Simulation summary

Task: estimate the r2SCAN result for tetragonal intermetallic TiWIr6 in P4/mmm.
Answer: R(450 nm) 65 %, R(550 nm) 64 %, R(633 nm) 64 % and R(650 nm) 63 %

Q: What does r2SCAN give for rhombohedral intermetallic Ti3Co4Ga in R-3m?
A: The product of resistivity and electron mean free path along the least favourable axis is 31.4 ×10⁻¹⁶ Ω m² and the current spin polarization is 100 %.

Q: What does r2SCAN give for hexagonal potassium hexafluorotitanate(IV) in P63mc?
A: The C11 is 48.7 GPa, the C12 is 18.2 GPa, the C13 is 17.9 GPa, the C33 is 42.6 GPa and the C44 is 14.0 GPa.

Q: What does r²SCAN+rVV10 give for PtBi4 in I41/a?
A: The unscreened Drude plasma energy is 3.72 eV, the first (lowest) plasmon energy is 14.88 eV, the −ε′/ε″ (633 nm) is 0.33, the fraction of incident sunlight absorbed by an opaque specimen is 33 %, the luminous transmittance T_lum for a 10 nm thin film is 18 % and the width of the energy range where the principal components of Re ε differ in sign is 0.00 eV.